Fe6Ge2B [P-62m] | DFT-r2SCAN | magnetization M: 1.52 μB per atom
scandium tellurate [No. 150] | TASK | TASK-calculated energy separation between the lowest direct gap and the fundamental gap: 0.11 eV